Simulation summary

Ti6FeIn2 (P-62m), zirconium substitutional on titanium (ZrTi) (13-fold site), on 1 of 18 sublattice sites by DFT-r2SCAN → DOS within ~0.4 eV of E_F 1.097 states/eV per atom